1. orthorhombic Cs2CuAgO2 in Fmmm: r2SCAN+D3(BJ) energy of mixing from CsAgO and CsCuO in the I4/mmm structure -7.240 meV/atom